Calculated properties

Within r2SCAN molecular dynamics, one impact of a neutral 35 eV Ar atom on bare amorphous InGaZnO4 (incident along the normal, aimed at a point 0.1 Å from the middle of the widest gap between the top atoms, on a line that passes 1.13 Å from O 1.8 Å below the top and 1.83 Å from Zn 2.4 Å below the top, slab at 0 K) (remark: one trajectory, not a mean; a learned potential made the glass) is found to have a kinetic energy of the atoms that stay (at the run's end, after 432 fs) of 10.50 eV, a gain in potential energy (at the run's end, after 432 fs) of 11.90 eV and an energy carried off by the damping that stands for the surrounding solid (at the run's end, after 432 fs) of 10.43 eV.
Within r2SCAN molecular dynamics, one impact of a neutral 25 eV Ar atom on free monolayer of h-BN (incident along the normal, on a line that passes 0.71 Å from B at the top and 0.73 Å from N at the top, slab at 0 K) (remark: one trajectory, not a mean) is found to have a kinetic energy of the atoms that stay (at the run's end, after 192 fs) of 11.04 eV, a gain in potential energy (at the run's end, after 192 fs) of 11.03 eV and an energy carried off by the damping that stands for the surrounding solid (at the run's end, after 192 fs) of 1.98 eV.
Within r2SCAN molecular dynamics, one impact of a neutral 50 eV Ar atom on reconstructed β-Si3N4(0001) surface, free of adsorbates (incident 75° off normal, on a line 1.55 Å from N 0.5 Å below the top and 1.64 Å from Si 0.9 Å below the top, slab at 0 K) (remark: one trajectory, not a mean) is found to have a kinetic energy of the atoms that stay (at the run's end, after 188 fs) of 3.40 eV, a gain in potential energy (at the run's end, after 188 fs) of 3.18 eV and an energy carried off by the damping that stands for the surrounding solid (at the run's end, after 188 fs) of 2.93 eV.
One impact of a neutral 50 eV Ar atom on pristine MgO(100) (0° incidence, targeted 0.1 Å from the highest atom, which is O, passing 0.09 Å from O level with the top and 0.10 Å from Mg 2.1 Å under the top, 0 K slab) was studied in r2SCAN molecular dynamics (remark: one trajectory, not a mean), where its kinetic energy of the atoms that stay (at the run's end, after 380 fs) equals 11.45 eV, its gain in potential energy (at the run's end, after 380 fs) equals 12.36 eV and its energy carried off by the damping that stands for the surrounding solid (at the run's end, after 380 fs) equals 21.77 eV.
One impact of a neutral 35 eV Ar atom on CH3-functionalized amorphous SiO2 (4.1 Si-CH3 per nm²) (incident along the normal, on a line that passes 0.98 Å from H 1.2 Å above the top and 1.54 Å from H 1.4 Å above the top, slab at 0 K) was studied in r2SCAN molecular dynamics (remark: the total energy wasn't well conserved; one trajectory, not a mean; a learned potential made the glass), where its kinetic energy of the atoms that stay (at the run's end, after 485 fs) equals 8.79 eV, its gain in potential energy (at the run's end, after 485 fs) equals 7.82 eV and its energy carried off by the damping that stands for the surrounding solid (at the run's end, after 485 fs) equals 19.20 eV.
One impact of a neutral 35 eV Ar atom on amorphous Al2O3 (bare surface) (0° incidence, targeted 0.1 Å from the highest atom, which is O, passing 0.10 Å from O level with the top and 1.49 Å from Al 0.5 Å under the top, 0 K slab) was studied in r2SCAN molecular dynamics (remark: the total energy wasn't well conserved; one trajectory, not a mean; a learned potential made the glass), where its kinetic energy of the atoms that stay (at the run's end, after 388 fs) equals 7.88 eV, its gain in potential energy (at the run's end, after 388 fs) equals 10.56 eV and its energy carried off by the damping that stands for the surrounding solid (at the run's end, after 388 fs) equals 16.63 eV.
Within r2SCAN molecular dynamics, one impact of a neutral 25 eV Br atom on Si(100)-(2×1):Br with one Br per dimer Si atom (incident along the surface normal, aim point 0.1 Å from the topmost Si, trajectory 0.77 Å from Br (2.1 Å above the top) and 0.10 Å from a top Si, T = 0 K) (remark: one trajectory, not a mean) is found to have a kinetic energy of the atoms that stay (at the run's end, after 516 fs) of 7.67 eV, a gain in potential energy (at the run's end, after 516 fs) of 9.30 eV and an energy carried off by the damping that stands for the surrounding solid (at the run's end, after 516 fs) of 8.06 eV.
One impact of a neutral 50 eV Ar atom on monoclinic HfO2(-111) hydroxylated with 2.3 nm⁻² terminal and 2.3 nm⁻² bridging OH, then with 3.1 nm⁻² of the OH exchanged for Cl (normal incidence, aimed 0.1 Å from the highest Hf atom, on a line passing 1.87 Å from O at the top and 0.10 Å from Hf 1.0 Å below the top, slab at 0 K) was studied in r2SCAN molecular dynamics (remark: the pseudopotentials make the closest collision's repulsion too high; the total energy wasn't well conserved; one trajectory, not a mean), where its kinetic energy of the atoms that stay (at the run's end, after 421 fs) equals 8.57 eV, its gain in potential energy (at the run's end, after 421 fs) equals 12.21 eV and its energy carried off by the damping that stands for the surrounding solid (at the run's end, after 421 fs) equals 9.09 eV.
One impact of a neutral 25 eV Kr atom on monolayer of MoS2 (incident along the normal, on a line that passes 1.44 Å from S at the top and 1.89 Å from S at the top, slab at 0 K) was studied in r2SCAN molecular dynamics (remark: one trajectory, not a mean), where its kinetic energy of the atoms that stay (at the run's end, after 404 fs) equals 5.33 eV, its gain in potential energy (at the run's end, after 404 fs) equals 8.72 eV and its energy carried off by the damping that stands for the surrounding solid (at the run's end, after 404 fs) equals 2.55 eV.